Simulation summary

tetragonal Pt-Al compound PtAl [No. 129]; r2SCAN+SOC; electronic density of states near the Fermi level (within about 0.4 eV): 0.273 states/eV per atom
tetragonal silver copper bismuth antimonide Ag2Cu2BiSb [No. 115]; DFT (LDA); electronic density of states near the Fermi level (within about 0.4 eV): 0.348 states/eV per atom; highest Γ-point phonon frequency of the simulation cell: 204.9 cm^-1
Hf3FeCo2Pt6 [C2/m]; HISS; electronic density of states near the Fermi level (within about 0.4 eV): 0.298 states/eV per atom; spin polarization near the Fermi level: 16.58 %; largest local spin magnetic moment μ_spin: 3.278 μB
tetragonal Ta-Mo compound Ta2Mo [No. 123]; BEEF-vdW; electronic density of states near the Fermi level (within about 0.4 eV): 0.987 states/eV per atom
tetragonal Sc-Ir-Rh-Al compound ScIrRhAl [No. 119]; BEEF-vdW; electronic density of states near the Fermi level (within about 0.4 eV): 0.262 states/eV per atom
orthorhombic Nb-Co-Pd compound NbCoPd [No. 44]; DFT (LDA); electronic density of states near the Fermi level (within about 0.4 eV): 0.894 states/eV per atom
Ta3W6NbMo2 [Immm]; WC; electronic density of states near the Fermi level (within about 0.4 eV): 0.493 states/eV per atom
L12 Pt3Cu [No. 221]; DFT-HSE06 (remark: doubtful); electronic density of states near the Fermi level (within about 0.4 eV): 0.547 states/eV per atom
CaCo2B2O [I4/mmm]; DFT-PBEsol; electronic density of states near the Fermi level (within about 0.4 eV): 0.240 states/eV per atom; highest Γ-point phonon frequency of the simulation cell: 652.7 cm^-1
TiVMoSnS8 [P2/m]; DFT-PBEsol; electronic density of states near the Fermi level (within about 0.4 eV): 0.557 states/eV per atom; spin polarization near the Fermi level: 34.25 %; largest local spin magnetic moment μ_spin: 1.070 μB
tetragonal manganese iron nitride MnFe7N2 [No. 139]; DFT (LDA); electronic density of states near the Fermi level (within about 0.4 eV): 0.956 states/eV per atom; spin polarization near the Fermi level: -46.72 %; largest local spin magnetic moment μ_spin: 3.021 μB
Cu3Au-type TiZn3; DFT-PBEsol; electronic density of states near the Fermi level (within about 0.4 eV): 0.718 states/eV per atom; G_VRH: 44.42 GPa; VRH Young's modulus: 118.0 GPa; C11: 136.8 GPa; C12: 103.7 GPa; C44: 83.83 GPa
SrCa3Zn6Ga2 [R3m]; DFT-r2SCAN; electronic density of states near the Fermi level (within about 0.4 eV): 0.458 states/eV per atom
4Hb-tantalum disulfide, biaxial ε_∥ = -1.5%, (11-20) plane; r2SCAN+D3(BJ); electronic density of states near the Fermi level (within about 0.4 eV): 0.501 states/eV per atom; energy relative to the unstrained structure: 3.489 meV atom⁻¹; average in-plane stress (σ_xx + σ_yy)/2 (tensile > 0): -1.994 GPa
monoclinic Ge2SSe3 [No. 12]; BEEF-vdW; electronic density of states near the Fermi level (within about 0.4 eV): 0.254 states/eV per atom
orthorhombic Y4Te5Se3 [No. 42]; DFT-PBEsol; electronic density of states near the Fermi level (within about 0.4 eV): 0.185 states/eV per atom; G_VRH: 34.13 GPa; VRH Young's modulus: 88.28 GPa; highest Γ-point phonon frequency of the simulation cell: 186.0 cm^-1; VRH Poisson's ratio: 0.293; polycrystalline longitudinal elastic wave velocity v_l: 4.197 km s⁻¹
cubic Co-Hf-Ga compound Co4HfGa3 [No. 229]; HSE12; electronic density of states near the Fermi level (within about 0.4 eV): 0.245 states/eV per atom; spin polarization near the Fermi level: 5.35 %; largest local spin magnetic moment μ_spin: 1.700 μB
orthorhombic Ti2Cr2CN [No. 74]; DFT-PBEsol; electronic density of states near the Fermi level (within about 0.4 eV): 0.478 states/eV per atom; G_VRH: 166.4 GPa; VRH Young's modulus: 413.1 GPa; highest Γ-point phonon frequency of the simulation cell: 687.1 cm^-1; E_mix (ref. TiCrN and TiCrC, both P4/nmm): -8.313 meV atom⁻¹; VRH Poisson's ratio: 0.241
InB6P7 [Imm2]; DFT-r2SCAN; electronic density of states near the Fermi level (within about 0.4 eV): 0.086 states/eV per atom
monoclinic Ti-Nb-Al compound TiNb3Al4 [No. 6]; DFT-HSE06; electronic density of states near the Fermi level (within about 0.4 eV): 0.443 states/eV per atom; E_mix (ref. TiAl and NbAl, both Pnma): -4.464 meV atom⁻¹
orthorhombic Nb8AsP7 [No. 35]; r2SCAN+SOC; electronic density of states near the Fermi level (within about 0.4 eV): 0.227 states/eV per atom
tetragonal titanium selenide Ti3Se2 [No. 139]; DFT (LDA); electronic density of states near the Fermi level (within about 0.4 eV): 0.641 states/eV per atom
rhombohedral copper nickel tin antimonide Cu4Ni2Sn3Sb3 [No. 155]; HISS; electronic density of states near the Fermi level (within about 0.4 eV): 0.307 states/eV per atom
Ru2Rh4In5Ga [I4mm]; DFT (LDA); electronic density of states near the Fermi level (within about 0.4 eV): 0.441 states/eV per atom